Within a dielectric-dependent hybrid with spin–orbit coupling, the β-Al0.25In0.25Ga1.5O3/β-AlGaO3 heterojunction, coherently strained to (010)-oriented β-Ga2O3 (remark: this method failed a lab check: barrier for holes) is found to have a VBO (β-Al0.25In0.25Ga1.5O3 − β-AlGaO3) of -0.00311 eV. Fm-3m BaSe(100) on Pm-3m CsPbF3(100), fit 3 was studied in r2SCAN+rVV10 with HSE06 band edges, where its VBO (BaSe − CsPbF3) equals 0.366 eV and its CBO (BaSe − CsPbF3) equals 0.272 eV. WN(0001) deposited on BaTe(100) was studied in r2SCAN+rVV10, where its shortest film–substrate distance equals 2.81 Å and its interface dipole Δ equals 2.68 eV. Within r2SCAN+rVV10 with HSE06 band edges, a W2B(101) contact to SnO2(101) (remark: this method failed a lab check: a barrier's change between two metals on one substrate) is found to have a φ_Bn of -0.0499 eV and a φ_Bp of 2.90 eV.